{"compound": "B1 Dy1 O3", "space_group": "No. 167", "experiment": "B1 Dy1 O3 (χ-B1 Dy1 O3 (triclinic), P-1): density 7.113 g/cm³ (polymorph made under high pressure)", "method": "r2SCAN", "density [g/cc]": 6.20, "energy relative to the most stable decomposition products [meV/atom]": 44}
{"compound": "As2 La1", "space_group": "No. 14", "method": "PBEsol", "bulk modulus K [GPa]": 67}
{"compound": "Gd8 O32 Os1 Ta7", "space_group": "No. 5", "method": "r2SCAN", "density [g/cc]": 8.83, "energy relative to the most stable decomposition products [meV/atom]": 12, "cohesive energy [eV atom⁻¹]": 7.24}
{"compound": "MnFeCo", "space_group": "P21/m", "system": "(104) surface", "method": "r2SCAN", "E_vac − E_F [eV]": 3.7}